Calculated properties

PBEsol gives Hf1 Ir2 O8 W1 in No. 47 a density of states N(E) averaged over approximately E<sub>F</sub> ± 0.4 eV of 0.411 states/eV per atom.

PBEsol gives W2GeSi3 in Pm (+1.5% uniaxial strain along [001]) a density of states N(E) averaged over approximately E<sub>F</sub> ± 0.4 eV of 0.163 states/eV per atom, an energy relative to the unstrained structure of 4.138 meV/atom and a uniaxial stress (tension positive) of 6.352 GPa.

PBEsol gives Ag9 Bi1 In1 Sb1 in No. 156 a density of states N(E) averaged over approximately E<sub>F</sub> ± 0.4 eV of 0.310 states/eV per atom.

PBE predicts that Ag1 Al4 Cu11 in No. 115 has a density of states N(E) averaged over approximately E<sub>F</sub> ± 0.4 eV of 0.300 states/eV per atom.

PBEsol gives copper iron selenide in No. 111 (+3% biaxial strain in the (001) plane) a density of states N(E) averaged over approximately E<sub>F</sub> ± 0.4 eV of 0.411 states/eV per atom, a maximum site-projected spin moment of 2.887 μB, an energy relative to the unstrained structure of 7.750 meV/atom and a half-trace of the in-plane stress tensor (compression negative) of 2.135 GPa.

r2SCAN predicts that Co1 Ir1 Ni1 Ru1 Si8 in No. 25 has a density of states N(E) averaged over approximately E<sub>F</sub> ± 0.4 eV of 0.324 states/eV per atom.

rev-vdW-DF2 gives B2 Ga4 N3 P3 in No. 156 (on the lattice of Al4B2N3P3) a density of states N(E) averaged over approximately E<sub>F</sub> ± 0.4 eV of 0.153 states/eV per atom.

PBE gives As1 Ir6 P3 Sc1 in No. 174 a density of states N(E) averaged over approximately E<sub>F</sub> ± 0.4 eV of 0.426 states/eV per atom.

WC gives Al1 Fe9 Ga2 in No. 139 a density of states N(E) averaged over approximately E<sub>F</sub> ± 0.4 eV of 0.942 states/eV per atom, a spin polarisation near the Fermi level of -37.27 % and a maximum site-projected spin moment of 2.436 μB.

vdW-DF2 predicts that Hf3Zr3Al6C10 in P3m1 (at 10 GPa) has a density of states N(E) averaged over approximately E<sub>F</sub> ± 0.4 eV of 0.087 states/eV per atom.

r2SCAN+D3(BJ) predicts that Nb1 Re1 S8 W2 in No. 25 (-2.4% biaxial strain in the (010) plane) has a density of states N(E) averaged over approximately E<sub>F</sub> ± 0.4 eV of 0.361 states/eV per atom and a half-trace of the in-plane stress tensor (compression negative) of -6.421 GPa.

PBEsol gives Fe1 Li2 Se3 in No. 12 a density of states N(E) averaged over approximately E<sub>F</sub> ± 0.4 eV of 0.633 states/eV per atom, a spin polarisation near the Fermi level of -57.91 % and a maximum site-projected spin moment of 1.679 μB.

PBE gives Nb1 Si8 Ti4 Zr3 in No. 25 (+1.6% biaxial strain in the (010) plane) a density of states N(E) averaged over approximately E<sub>F</sub> ± 0.4 eV of 0.598 states/eV per atom, an energy relative to the unstrained structure of 3.132 meV/atom and a half-trace of the in-plane stress tensor (compression negative) of 2.040 GPa.

PBE predicts that PtPd7Si4 in Pmm2 (on the lattice of PtNi7Si4) has a density of states N(E) averaged over approximately E<sub>F</sub> ± 0.4 eV of 0.328 states/eV per atom.

PBEsol gives La5 Si3 in No. 140 a density of states N(E) averaged over approximately E<sub>F</sub> ± 0.4 eV of 0.949 states/eV per atom.

PBEsol predicts that Mo1 Nb1 O9 W1 in No. 99 has a density of states N(E) averaged over approximately E<sub>F</sub> ± 0.4 eV of 0.327 states/eV per atom.

PBE predicts that InAuO in Cmme has a density of states N(E) averaged over approximately E<sub>F</sub> ± 0.4 eV of 0.140 states/eV per atom.

PBEsol predicts that Au7Ag3Sn2Bi3 in P3m1 (at 3 GPa) has a density of states N(E) averaged over approximately E<sub>F</sub> ± 0.4 eV of 0.348 states/eV per atom.

r2SCAN gives As1 In3 N1 Sb1 in No. 156 (at 1 GPa) a density of states N(E) averaged over approximately E<sub>F</sub> ± 0.4 eV of 0.122 states/eV per atom.

PBEsol predicts that F5 W2 in No. 123 has a density of states N(E) averaged over approximately E<sub>F</sub> ± 0.4 eV of 0.778 states/eV per atom, a Hill-averaged shear modulus G<sub>H</sub> of 32.23 GPa, a Young's modulus (Voigt–Reuss–Hill average) of 88.18 GPa, a highest Γ-point phonon frequency of the simulation cell of 731.4 cm-1 and a Voigt-Reuss-Hill Poisson ratio ν<sub>VRH</sub> of 0.368.

LDA predicts that Li1 Mo1 O5 P1 in No. 62 (+1% biaxial strain in the (100) plane, other dimensions held) has a density of states N(E) averaged over approximately E<sub>F</sub> ± 0.4 eV of 0.276 states/eV per atom, a spin polarisation near the Fermi level of 11.01 %, a maximum site-projected spin moment of 0.742 μB, an energy relative to the unstrained structure of 2.252 meV/atom and a half-trace of the in-plane stress tensor (compression negative) of 3.172 GPa.

LDA gives Hf1 N6 W5 in No. 162 a density of states N(E) averaged over approximately E<sub>F</sub> ± 0.4 eV of 0.430 states/eV per atom.

PBE gives Eu3 In4 Pt4 in No. 217 a density of states N(E) averaged over approximately E<sub>F</sub> ± 0.4 eV of 1.153 states/eV per atom, a spin polarisation near the Fermi level of 65.22 % and a maximum site-projected spin moment of 6.774 μB.

PBE predicts that Al8 Ca1 Co2 Mg1 in No. 65 (+2% biaxial strain in the (001) plane, other dimensions held) has a density of states N(E) averaged over approximately E<sub>F</sub> ± 0.4 eV of 0.303 states/eV per atom, an energy relative to the unstrained structure of 7.410 meV/atom and a half-trace of the in-plane stress tensor (compression negative) of 3.232 GPa.